Simulation summary

| crystal | case | method | remark | reaction energy [eV] |
|---|---|---|---|---|
| a regular C-C bond near the interface of SiO2 on the polar faces of 4H-SiC (model 4) | 1.1 Å into the 4H-SiC from interface 1, the Si face, (0001), of 4H-SiC against SiO2, total charge 0, reaction: C-C + H2S → C-SH + H-C | RPBE | one path at one site in one model; an end point may not be fully relaxed; the path dips below its end; not checked against measurements | 1.55 |